Calculated properties

| Crystal | Space group | Case | Functional | Strain energy per atom [meV/atom] | Average of the two in-plane principal stresses (tension taken as positive) [GPa] |
|---|---|---|---|---|---|
| PtS | P42/mmc, #131 | (001) in-plane biaxial strain of -4.5%, no out-of-plane cell relaxation | DFT-PBEsol | 71.88 | -15.32 |